Calculated properties

Within HSE06 on r²SCAN+rVV10 geometries, Ta in place of Hf paired with N in place of O at the 180° domain wall on (010) in polar orthorhombic (Pca21) Hf0.5Zr0.5O2 (with the tetragonal pattern kept and the polar layers in register, cations ordered in planes that alternate along c, charge 0, defect at (0, 0, 0) and (0.25, -0.25, 0.25) of the non-polar parent's cell, 3-fold O site, one defect per 53 Å² of wall) (remark: not checked against measurements; the wall slides freely from some places) is found to have a binding energy to the wall (positive if they attract) of 0.133 eV. Within HSE06 on r²SCAN+rVV10 geometries, Be in place of Al at the 180° domain wall on (11-20) in wurtzite AlN (the armchair inversion boundary, charge -1, one defect per 107 Å² of wall) (remark: not checked against measurements; uncorrected for its images' field, which can attract the wall) is found to have a binding energy to the wall (positive if they attract) of 0.127 eV and a size of its energy difference between the two domains of 0.000 eV. Within LDA on r²SCAN+rVV10 geometries, Al impurity replacing Zr at the 180° DW on (010) in the polar o-phase (Pca2_1) of ZrO2 (with the tetragonal pattern kept and the polar layers in register, charge -1, defect at (0, 0, 0) of the non-polar parent's cell, one defect per 54 Å² of wall) (remark: not checked against measurements; the wall slides freely from some places; uncorrected for its images' field, which can attract the wall) is found to have a binding energy to the wall (positive if they attract) of 0.397 eV. Within r²SCAN+rVV10, Y impurity replacing Hf at the 180° DW on (010) in the polar o-phase (Pca2_1) of HfO2 (with the tetragonal pattern reversed and the polar layers in register, which is locally Pbca, charge -1, defect at (0, 0, 0) of the non-polar parent's cell, one defect per 53 Å² of wall) (remark: not checked against measurements; uncorrected for its images' field, which can attract the wall) is found to have a binding energy to the wall (positive if they attract) of 0.042 eV and a size of its energy difference between the two domains of 0.001 eV. Within HSE06 on r²SCAN+rVV10 geometries, magnesium substituting for gallium at the 180-degree domain wall on (21-30) in wurtzite GaN (an IDB* with a kink every 2½ cells, whose step moves those kinks, charge -1, one defect per 87 Å² of wall) (remark: not checked against measurements; uncorrected for its images' field, which can attract the wall) is found to have a binding energy to the wall (positive if they attract) of 0.081 eV and a size of its energy difference between the two domains of 0.000 eV. Within HSE06 on r²SCAN+rVV10 geometries, polar orthorhombic Pca2₁ HfO2 with La on an Hf site paired with a vacant O site at the 180° domain wall on (110) (with the tetragonal pattern reversed and the polar layers in register, charge +1, defect at (0, 0, 0) and (0.25, -0.25, 0.25) of the non-polar parent's cell, 3-fold O site, one defect per 73 Å² of wall) (remark: not checked against measurements; the wall slides freely from some places; uncorrected for its images' field, which can attract the wall) is found to have a binding energy to the wall (positive if they attract) of 1.210 eV. Within r²SCAN+rVV10, silicon substituting for aluminum at the 180-degree domain wall on (21-30) in wurtzite AlN (an IDB* with a kink every 2½ cells, whose step moves those kinks, at +2% biaxial strain across the polar axis, charge +1, one defect per 82 Å² of wall) (remark: not checked against measurements; uncorrected for its images' field, which can attract the wall) is found to have a binding energy to the wall (positive if they attract) of 0.082 eV and a size of its energy difference between the two domains of 0.000 eV. zinc substituting for aluminum at the 180-degree domain wall on (10-10) in wurtzite AlN (the zigzag inversion boundary IDB*, charge -1, one defect per 93 Å² of wall) was studied in HSE06 on r²SCAN+rVV10 geometries (remark: not checked against measurements; uncorrected for its images' field, which can attract the wall), where its binding energy to the wall (positive if they attract) equals 0.053 eV and its size of its energy difference between the two domains equals 0.000 eV.